formula  space group  system  functional  remark  result
C  Fd-3m  Be on C's site, charge -1, spin 1/2, about C3v symmetry, nucleus: C with 3 C at 1.50 Å and 1 Be at 1.79 Å, with the most spin  HSE06  -  A_iso(¹³C) 116 MHz; dipolar part of the ¹³C hyperfine interaction, (A∥ − A_iso)/2 51.9 MHz; spin density integrated over the atom's Voronoi cell 0.430 electrons; s-orbital spin population in the atom's PAW sphere 0.025 electrons; atomic p spin population ρp (PAW sphere) 0.282 electrons
HfZrO4  Pc  Si–O complex (Si_Hf–O_i), polar orthorhombic phase, Hf and Zr in alternate (001) planes, charge -1, spin 1/2, about C1 symmetry, nucleus: O with 2 Zr at 2.03 to 2.18 Å and 1 Hf at 2.12 Å, 4.57 Å from the atom with the most spin  r²SCAN on HSE06 geometries  this charge is never the stable one  e²qQ/h for ¹⁷O 1.40 MHz; spin density integrated over the atom's Voronoi cell 0.021 electrons
a-In–Ga–Zn–O with cation ratio In:Ga:Zn = 1:1:2  -  O atom (bonded to 3 In and 1 Zn; 2.97 Å from the defect) at an O vacancy with one H 4.3 Å away (charge -1; as H on metal; the missing O was bonded to 2 In and 2 Zn; the metals nearest to the vacant site are In at 1.7 Å, Zn at 1.9 Å, Zn at 2.0 Å, Zn at 2.6 Å and Zn at 3.3 Å)  HSE06 on r²SCAN geometries  such values missed their lab check; a learned potential made the glass; it may ionize in a larger cell; metals trap two of the electrons, and in HSE06 such forms are almost never as stable as charge +1; includes a lasting rearrangement of the glass  NQCC C_Q for ¹⁷O -2.20 MHz
2H-MoS2 (P63/mmc) with Re on 2% of the Mo sites (3.7×10²⁰ cm⁻³)  -  bulk layered crystal, periodic array of neutral dopants, at the undoped r2SCAN+rVV10 lattice, no spin-orbit coupling  TASK on r²SCAN+rVV10 geometries  not checked against measurements; its carriers are neither clearly free nor bound  computed centre of gravity of the majority-spin impurity band in the band gap above the top of the valence band 1.13 eV; computed onset of the in-gap majority-spin impurity band (VBM set to zero) 1.04 eV; computed majority-spin in-gap impurity band maximum above the valence band edge 1.22 eV; in-gap impurity band filling (majority spin) 58 %; Re site-projected character of the majority-spin impurity band (IB) within the bandgap 20 %; total projected weight on Re's neighbors of the in-gap impurity states in the majority spin channel 5 %
non-crystalline In-Ga oxide of metal composition In:Ga = 1:2  -  Ga atom (bonded to 4 O; 3.05 Å from the defect) at interstitial H (charge -1; as H on metal; nearest metals In at 1.8 Å, In at 1.9 Å, Ga at 2.6 Å, Ga at 3.0 Å and Ga at 3.1 Å)  r2SCAN  such values missed their lab check; a learned potential made the glass; usually not the lowest form at this charge; includes a lasting rearrangement of the glass; the sign means little, as η is near 1  ⁷¹Ga QCC (C_Q) 11.7 MHz; quadrupolar asymmetry 0.97
hcp Ru (20-21)[1-210] symmetric tilt grain boundary containing Zr  -  area per solute atom of 0.72 nm²  r2SCAN  only its sign was checked against measurements; the host has moments that may be an artifact  solute-induced change in the work of separation per solute atom in the Rice-Wang model, lowest-energy site on either fracture surface (negative = embrittling) -0.70 eV; ΔW_sep per unit area with the solute on its preferred fracture surface, at the most stable site -0.16 J/m²
a-In–Ga–Zn–O with cation ratio In:Ga:Zn = 3:2:1  -  O atom (of a hydroxyl; neighbours Ga at 1.86 Å (which has 4 O), In at 2.21 Å (6 O); H at 1.027 Å; 1.03 Å from the defect) at interstitial H (charge -1; as a hydroxyl; nearest metals Ga at 2.3 Å, Zn at 2.6 Å, In at 2.7 Å, Ga at 2.7 Å and Ga at 3.0 Å)  r2SCAN  such values missed their lab check; a learned potential made the glass; it may ionize in a larger cell; metals trap two of the electrons, and in HSE06 such forms are almost never as stable as charge +1  NQCC C_Q for ¹⁷O 4.26 MHz; quadrupolar asymmetry 0.59
near-interface N vacancy complexed with 2 H atoms at Al2SiO5/GaN(0001)  -  1.5 Å from the Al2SiO5/Ga-face GaN(0001) interface (interface 1), on the GaN side  r2SCAN  one site in one model; a metastable level in HSE06; includes a wider rearrangement of the stack; its depth differs with its charge; the same calculation in HSE06 missed its lab check  thermodynamic charge-state transition energy (+2/+1) from the valence band top of GaN 0.56 eV
C-type Sc2O3  -  N–vacancy complex (NO–VSc), charge +2, on the Sc site with 6 O at 2.08 to 2.16 Å, atom: O with 1 N at 1.27 Å and 3 Sc at 2.33 to 2.53 Å, 1.3 Å from the defect  HSE06 ΔSCF on r²SCAN geometries  such values missed their lab check  O 1s core-level shift relative to the perfect crystal 4.65 eV
the reaction MoF5* → MoF4* + F* on Si-terminated Mo3Si(110) precovered with 14.8 H per nm²  -  1.35 nm² cell  RPBE//rev-vdW-DF2  the layer rearranges into a higher form than its reference, and a lower one may exist; further bonds break past the saddle  ETS − E(gas-phase reactant) -0.85 eV; transition-state destabilisation relative to the clean surface, both energies referenced to the gas (positive = less stable) 0.51 eV
(101) surface of α-cristobalite SiO2 with 4.9 Q³ silanols/nm²  -  band of the O-H stretch of hydrogen-bonded OH bonded to Si (the lower in wavenumber of 2 such; one mode per cell) at the reacting site after the step Ge-O-H* + Hf(NMe2)4 → Ge-O-Hf(NMe2)3* + HNMe2 (earlier: GeCl4 binds at O-H and loses Cl as HCl, then H2O replaces the grafted group's Cl with OH, releasing HCl (three times)), computational cell 1.6 nm² in area  PBEsol  not checked against measurements; the product may have lower forms  IR band intensity per simulation cell (electric field along the surface normal) 230 km/mol
HCl-induced Zr–O bond scission in Zr(OSiH3)2(OH)-OSiH3 (a cluster representing zirconium silicate) in water  -  explicit solvation by 3 extra waters, 1 molar etchant in preassociated form, bond from metal to entering group formed first  LC-ωPBE-D3(BJ)/SMD//B3LYP-D4  this method missed its lab check; includes the metal's uptake of water; the metal may hold too few waters; forms with a further bridge, which can be much lower, were left out  Gibbs free energy of association of the separated reactants into the reactant complex at 25 °C -67.6 kJ mol⁻¹; free energy of the Zr–Cl bond-forming transition state TS1 relative to the isolated reactants at 25 °C -26.5 kJ mol⁻¹; Gibbs free energy at 25 °C of intermediate Int1 (after the metal binds a new ligand other than water, before bond cleavage) referenced to the infinitely separated reactants -67.9 kJ mol⁻¹; ΔG(TS2, 3 H transfers) vs. separated reactants at 25 °C -21.6 kJ mol⁻¹; ΔG(separated reactants → Int2) at 25 °C, with the bond still intact and a new ligand other than water on the metal -36.8 kJ mol⁻¹; free energy at 25 °C of the third activated complex (cleavage of the Zr-O bond) with the separated reactants taken as zero -10.8 kJ mol⁻¹